Simulation summary

* KI in Fm-3m, at 8 GPa: HSE06@PBE computed VBM–CBM gap 5.14 eV; vs measured: KI (rock salt, Fm-3m) at ambient pressure: band gap 6.34 eV (mostly low-temperature values)
* rhombohedral B1 In1 N1 Sb1 in R3m, rhombohedral: DFT-LDA (remark: doubtful: it includes the strain energy of another functional's geometry) enthalpy of formation 0.00 eV per atom
* monoclinic Mg1 O3 Sn1 in C2/m, monoclinic: HSE06@PBE computed smallest valence-to-conduction band gap at the same k-point 3.427 eV
* trigonal O2 Si1 in P3121, trigonal: rigid-ion Morse (force field) lowest optical-branch frequency at the BZ center (negative for an imaginary mode) 166.2 cm^-1
* rhombohedral C2 Ta1 Y1 in R-3m, rhombohedral: DFT (PBE) total DOS at the Fermi energy 0.164 states/eV per atom, average v_F 5.684 10⁵ m/s
* Ruddlesden–Popper Sr3Ti2O7 in I4/mmm, tetragonal, biaxial ε_∥ = -2%, (001) plane: AM05 computed smallest valence-to-conduction band gap at the same k-point 2.215 eV
* orthorhombic Na4 O8 S1 Se1 in F222, orthorhombic, [100] axis strained by -3.6%, remaining dimensions unchanged: DFT (PBEsol) E_strain 4.452 meV/atom, σ_uniaxial (tensile > 0) -3.120 GPa
* trigonal Hf3 S4 Se2 in P-3m1, trigonal, +2% (0001) biaxial strain, out-of-plane dimension fixed: rev-vdW-DF2 E_strain 9.189 meV/atom, mean in-plane stress (negative in compression) 3.070 GPa
* Ti3Mo3Co7 in R3m: MACE-MPA-0 (machine-learned potential) enthalpy of formation -0.21 eV per atom
* gamma-GeTe in Pnma, orthorhombic: rev-vdW-DF2 computed smallest valence-to-conduction band gap at the same k-point 0.419 eV
* Sb1 Sc1 Se2 Te1, nanosheet, +1% in-plane biaxial strain: rSCAN E_strain 1.704 meV/atom, average in-plane stress (tensile positive) 0.983 N/m
* tetragonal ordered InP0.5As0.5 in P-4m2, tetragonal: PET-MAD-S 1.6+D3(BJ) (machine-learned potential) (remark: without LO-TO splitting) highest-frequency Γ mode without LO–TO splitting 299 cm^-1
* trigonal Al1 In5 N5 P1 in P3m1, trigonal: HSE03 (remark: doubtful: the step to a band edge, which was taken from another method's bands, may not hold here) computed VBM–CBM gap 0.00 eV
* monoclinic ordered PbCdS1.75Se0.25 in Cm, monoclinic, uniaxial [001] strain of -1.2%: DFT (PBEsol) E_strain 0.359 meV/atom, σ_uniaxial (tensile > 0) -0.289 GPa
* monoclinic ordered Cd0.6Zn0.4S0.6Se0.4 in Cm, monoclinic: r2SCAN+D4 harmonic mean of the directional hole effective masses 0.345 m0
* trigonal Al2 Cu1 Ru3 in P-3m1, trigonal, with the lattice vectors of NbRu3Al2: DFT (PBEsol) electronic density of states near the Fermi level (within about 0.2 eV) 1.239 states/eV per atom
* tetragonal Al1 Cu1 in P4/mmm, tetragonal, with the lattice vectors of TiAl: DFT (PBEsol) electronic density of states near the Fermi level (within about 0.2 eV) 0.424 states/eV per atom
* monoclinic As2 Ga3 P1 in Cm, monoclinic: DFT (PBEsol) (remark: doubtful: it includes the strain energy of another functional's geometry) enthalpy of formation -0.33 eV per atom
* AlBiFe2O6 in R3: DFT (PBEsol) enthalpy of formation -1.67 eV per atom
* InGaSbBr in P3m1: DFT (PBE) electronic density of states near the Fermi level (within about 0.2 eV) 0.256 states/eV per atom
* trigonal ordered ZnS0.5Se0.5 in P3m1, trigonal: DFT (PBEsol) unit-cell edge length a 3.882 Å, lattice parameter c 12.76 Å, mass density 4.824 g/cm3, mean nearest-neighbour distance 2.361 Å, shortest Zn–X distance (X any atom) 2.320 Å
* tetragonal ordered NiIn0.5Al0.5 in P4/mmm, tetragonal: DFT-LDA (remark: without LO-TO splitting) highest-frequency Γ mode without LO–TO splitting 279 cm^-1
* rhombohedral Al1 Au5 in R32, rhombohedral: PET-OMat-S (machine-learned potential) average volume per atom 17.5 A^3/atom
* Cd2HgS2Se in P3m1, +1.6% biaxial strain in the (0001) plane: PBE+D3(BJ) computed VBM–CBM gap 0.20 eV